DFT results

DFT (r2SCAN) gives an iodine atom occupying a tellurium lattice site (I_Te) in Ru1 Sc6 Te2 in P31m, no. 157 (substituted fraction x = 1/6) a substitution energy of 1.35 eV.
SevenNet-l3i5 (machine-learned potential) gives a sulfur atom occupying a nitrogen lattice site (S_N) in Ge3 N1 Ti5 in P63/mcm, no. 193 (substituted fraction x = 1/4) a substitution energy of 0.63 eV.
DFT (LDA) gives Pb substituting for Al in RuAl2 in Fddd (1 in 32) (remark: doubtful: it includes the strain energy of another functional's geometry) a substitution energy of 3.32 eV.
DFT (r2SCAN) predicts that a chlorine atom occupying a selenium lattice site (Cl_Se) in Cu1 S2 Se1 Y4 in P2/m, no. 10 (substituted fraction x = 1/4) has a substitution energy of 0.78 eV.
hybrid DFT (HSE06) gives W substituting for Hf in Hf2InN in P63/mmc (1 in 16) a substitution energy of 2.92 eV.
DFT (r2SCAN) gives a copper atom occupying a magnesium lattice site (Cu_Mg) (next to 3 Ga, 2 Mg and 3 Zn) in Ga3 Mg10 Zn3 in P-62m, no. 189 (substituted fraction x = 1/20) (remark: doubtful) a substitution energy of 0.11 eV.
r2SCAN+rVV10 gives a bismuth atom occupying a sulfur lattice site (Bi_S) (next to 3 Mo) in ordered W0.25Mo0.75STe in P-6m2, no. 187 (substituted fraction x = 1/16) a substitution energy of 2.11 eV.
hybrid DFT (HSE06) predicts that a zinc atom occupying a copper lattice site (Zn_Cu) in Al2 Cu1 Nb1 in P4/mmm, no. 123 (substituted fraction x = 1/8) (remark: doubtful: it includes the strain energy of another functional's geometry) has a substitution energy of 0.00 eV.
DFT (r2SCAN) gives a fluorine atom occupying an oxygen lattice site (F_O) in Ba2 O6 Ru1 Zr1 in I4/mmm, no. 139 (substituted fraction x = 1/18) a substitution energy of -0.89 eV.
DFT-PBEsol predicts that a silicon atom occupying a germanium lattice site (Si_Ge) in Ge1 Nb1 Ta1 in Pnma, no. 62 (substituted fraction x = 1/8) has a substitution energy of -0.50 eV.
DFT (LDA) gives a gallium atom occupying a manganese lattice site (Ga_Mn) in Ge1 In2 Mn1 O6 in R3, no. 146 (substituted fraction x = 1/4) (remark: doubtful: it includes the strain energy of another functional's geometry) a substitution energy of 0.00 eV.
hybrid DFT (HSE06) gives Ni substituting for Ir in ZrIrP in P31m (1 in 9) a substitution energy of 0.03 eV.
vdW-DF-C09 gives a cadmium atom occupying a zinc lattice site (Cd_Zn) in Al1 Zn1 in P4/mmm, no. 123 (substituted fraction x = 1/16) (remark: doubtful: it includes the strain energy of another functional's geometry) a substitution energy of 0.43 eV.
DFT (LDA) gives an yttrium atom occupying a titanium lattice site (Y_Ti) in L12 TiPt3 in Pm-3m, no. 221 (substituted fraction x = 1/8) (remark: doubtful: it includes the strain energy of another functional's geometry) a substitution energy of -0.73 eV.
PET-MAD-S 1.6 (machine-learned potential) predicts that an indium atom occupying a platinum lattice site (In_Pt) in fluorite-type PtSn2 (substituted fraction x = 1/8) has a substitution energy of 2.34 eV.
DFT (r2SCAN) gives a lead atom occupying a tin lattice site (Pb_Sn) (site 1 of 2) in ordered Sn0.25Si0.25Ge0.5 in Pmc21, no. 26 (substituted fraction x = 1/8) a substitution energy of 0.52 eV.
DFT (r2SCAN) gives an osmium atom occupying a ruthenium lattice site (Os_Ru) in Ru1 Zn1 Zr2 in P4/mmm, no. 123 (substituted fraction x = 1/8) a substitution energy of 0.07 eV.
DFT-PBEsol predicts that a sulfur atom occupying an oxygen lattice site (S_O) (next to 2 Nb) in tetragonal perovskite KNbO3 (substituted fraction x = 1/24) has a substitution energy of 4.09 eV.
DFT-PBEsol gives a nickel atom occupying a platinum lattice site (Ni_Pt) (site 3 of 4) in Au1 Pd2 Pt9 in P4/mmm, no. 123 (substituted fraction x = 1/36) a substitution energy of 0.09 eV.
r2SCAN+D3(BJ) gives a bromine atom occupying a selenium lattice site (Br_Se) in chalcopyrite CuAlSe2 in I-42d, no. 122 (substituted fraction x = 1/16) a substitution energy of 2.03 eV.
DFT-PBEsol gives an indium atom occupying a cadmium lattice site (In_Cd) (site 3 of 3) in Cd5 Mg1 Te6 in P2, no. 3 (substituted fraction x = 1/10) (remark: doubtful) a substitution energy of 0.72 eV.
vdW-DF3-opt1 predicts that Cl substituting for S in W2STe3 in Pmn21 (1 in 4) (remark: doubtful: it includes the strain energy of another functional's geometry) has a substitution energy of 1.39 eV.
hybrid DFT (HSE06) gives a tantalum atom occupying a zirconium lattice site (Ta_Zr) (site 1 of 2) in Al2 Ir2 Ni1 Zn1 Zr3 in Cm, no. 8 (substituted fraction x = 1/9) a substitution energy of 0.80 eV.
hybrid DFT (HSE06) predicts that a zinc atom occupying an indium lattice site (Zn_In) (next to 1 In and 11 Pd) in In3 Pd13 in Amm2, no. 38 (substituted fraction x = 1/6) has a substitution energy of 0.67 eV.